Computed values

Crystal	Case	Functional	Remark	Electric quadrupole coupling constant C_Q of the O-17 nucleus [MHz]
amorphous InGaZnO4 of low density (5.53 g/cm³)	O atom (bonded to 1 In and 3 Zn; 3.86 Å from the defect) at an O vacancy holding two H (charge 0; as two H on metals; the missing O was bonded to 2 In, 1 Ga and 1 Zn; nearest metals Ga at 1.7 Å, Zn at 2.1 Å, In at 2.5 Å, In at 2.8 Å and Ga at 2.9 Å)	LAK on r²SCAN geometries	such values missed their lab check; a learned potential made the glass	2.09
amorphous In-Zn oxide (In:Zn = 2:1)	O atom (bonded to 3 In and 1 Zn; 3.64 Å from the defect) at interstitial H (charge -1; as a hydroxyl; nearest metals Zn at 2.6 Å, In at 2.7 Å, In at 2.8 Å, Zn at 2.9 Å and In at 3.1 Å)	HSE06 on r²SCAN geometries	such values missed their lab check; a learned potential made the glass; it may ionize in a larger cell; metals trap two of the electrons, and in HSE06 such forms are almost never as stable as charge +1; the sign means little, as η is near 1	-2.35